Within r²SCAN+U, GeV(BO<sub>3</sub>)<sub>2</sub> [R-3] is found to have a mean Bader charge (Ge) of 2.61 e, a mean Bader charge (V) of 1.59 e, a mean Bader charge (B) of 2.43 e and a mean Bader charge (O) of -1.51 e.

Hf<sub>4</sub>IrGa<sub>3</sub> [Pmm2] was studied in DFT-r2SCAN, where its states at Fermi level with spin-orbit coupling equals 0.48 per eV per atom.

C<sub>21</sub>H<sub>18</sub>O [P-1] was studied in r²SCAN+rVV10, where its energy above hull equals 158 meV/atom, its cohesive energy equals 5.22 eV/atom and its density equals 1.31 g/cm³.

Within DFT-HSE06, CrRhO<sub>4</sub> [I4<sub>1</sub>md] is found to have a sizes of the largest moments within atomic spheres (Cr) of 1.96 μB, a sizes of the largest moments within atomic spheres (Rh) of 0.49 μB and a sizes of the largest moments within atomic spheres (O) of 0.19 μB.

Within DFT-r2SCAN, Cu6InGa [Pmm2] is found to have a mean Bader basin volume (Cu) of 12.5 Å³, a mean Bader basin volume (In) of 15.9 Å³ and a mean Bader basin volume (Ga) of 13.3 Å³.

Ag3SiTe4 [I-42m] was studied in r²SCAN+rVV10, where its mean Bader charge (Ag) equals 0.14 e, its mean Bader charge (Si) equals 0.86 e and its mean Bader charge (Te) equals -0.32 e.

CrRu<sub>5</sub>Si<sub>4</sub> [P4/mmm] was studied in DFT-r2SCAN, where its mean Bader basin volume (Cr) equals 10.3 Å³, its mean Bader basin volume (Ru) equals 15.5 Å³ and its mean Bader basin volume (Si) equals 9.4 Å³.

Within r²SCAN+rVV10, PbInSe<sub>2</sub> [Cm] is found to have a volume of 29.3 Å³ per atom.